## ordered Mo0.5W0.5N2 (P-6m2), ε_biax = +1% in the (11-20) plane
r2SCAN results
harmonic mean of the directional hole effective masses: 0.425 m_0
elastic strain energy: 4.890 meV per atom
mean biaxial stress (tension positive): 8.447 GPa

## NaLiTiF6 (P312)
r2SCAN results
unit cell dimension a: 5.077 Å
unit-cell edge length c: 4.541 Å
volumetric mass density: 3.141 g/cm^3
mean distance to the closest neighbouring atom: 1.940 Å

## ordered Ga0.625Al0.375Te0.375Se0.625 (P3m1), at 0.5 GPa
HSE06+D3 results
conduction-band effective mass: 0.50 m_0

## Bi2Sb2Se3 (R-3m)
PET-OMAD-S+D3(BJ) (machine-learned potential) results
K0: 46 GPa